Crystal; Symmetry; Functional; E_f [eV/atom]
AgCu2Sn; Cmcm, no. 63; MACE-MPA-0 (machine-learned potential); 0.05
Au2Ag7Sn3; Amm2; PET-MAD-S 1.6 (machine-learned potential); 0.10